DFT results

Crystal & Case & Theory & Remark & E(segregated) − E(most stable site in bulk RuAl) [eV] \\
\hline
interstitial C at the asymmetric 52.2° grain boundary (3 -4 0)/(2 -11 10) (Σ75) in CsCl-type RuAl & site ranked 89 of 125 from the most stable by a learned potential, 0.75 solute atoms per nm² & r²SCAN & not checked against measurements & 0.61 \\